DFT results

compound; case; functional; remark; isotropic ¹³C hyperfine coupling a [MHz]; axial ¹³C hyperfine coupling b (A∥ = a + 2b) [MHz]
diamond (carbon); magnesium substitutional adjacent to a sulfur substitutional, charge -1, spin 1/2, about Cs symmetry, nucleus: C with 3 C at 1.50 to 1.52 Å and 1 S at 1.84 Å, 1.84 Å from the atom with the most spin; r2SCAN on HSE06 geometries; "this charge is never the stable one; probably depends on the cell's size; in a test radical the isotropic part was over 25% off the all-electron value"; 171; 15.5